DFT results

According to DFT-HSE06, Rb2Ca2BiAs in P4mm has a theoretical band gap of 1.66 eV.
At the r²SCAN + SOC level, Na2Hf(PO4)2 in P-3 shows a spin-orbit-induced spin splitting in the valence band of 0.00 meV, a k-linear spin-splitting coefficient of the valence band of 0.00 eV Å, a conduction-band spin splitting of 0.00 meV and a coefficient α of the linear-in-k spin splitting in the conduction band of 0.00 eV Å.
According to r²SCAN+rVV10, Sr2LaAgTe4 in P2/m has an elastic stiffness C46 of 4.9 GPa.
According to r²SCAN+rVV10, Ba4RhAgZn2 in P-6m2 has a minimum Ag–Zn interatomic distance of 2.62 Å, a minimum Rh–Zn interatomic distance of 2.62 Å, a minimum Ba–Rh interatomic distance of 3.32 Å and a minimum Ba–Zn interatomic distance of 3.32 Å.
According to r²SCAN+rVV10, Nd3MnBi5 in P63/mcm has an avg. Im ε_inter for λ from 800 to 2500 nm of 32.
According to DFT-r2SCAN, Tl2TcCl2F4 in C2/m has a Tc spin moment magnitude (with SOC) of 1.68 Bohr magnetons.
At the r²SCAN+U level, Sr2CrNbO6 in C2/m shows a hole effective mass along a* of 1.9 m₀, a c-axis hole effective mass of 3.7 m₀ and a b-axis hole effective mass of 3.7 m₀.
According to DFT-r2SCAN, Sc2CuN in Cmcm has an orbital-resolved DOS at E_F for Sc 3d (eV⁻¹ per Sc atom) of 0.78, an orbital-resolved DOS at E_F for Cu 3d (eV⁻¹ per Cu atom) of 0.093 and an orbital-resolved DOS at E_F for N 2p (eV⁻¹ per N atom) of 0.087.
According to DFT-r2SCAN, CaRu2As2 in I4/mmm has a ħω_p of 3.84 eV, an RMS Fermi velocity of 6.17 ×10⁵ m/s, a product of resistivity and mean free path of 20.9 ×10⁻¹⁶ Ω m², a smallest principal plasma frequency of 3.43 eV, a largest principal value of ω_p of 4.54 eV and a ρ × λ (best axis) of 15.5 ×10⁻¹⁶ Ω m².
According to DFT-r2SCAN, NaCr2RhO8 in C2/m has a convex hull distance ΔE_hull of 0.0 meV per atom, an atomisation energy per atom of 4.73 eV atom⁻¹ and a mass density of 3.75 g/cc.
According to DFT-r2SCAN, NbVRh2 in P4/mmm has an unscreened intraband plasma energy of 5.08 eV, a lowest plasmon energy ħω_pl of 9.58 eV, a solar absorptance of an opaque sample of 36 %, a luminous transmittance T_lum for a 10 nm thin film of 13 % and an avg. Im ε_inter for λ from 800 to 2500 nm of 47.
According to r²SCAN+rVV10, FrCu2ICl2 in P21/m has a splitting of the top two valence bands of 0.11 eV.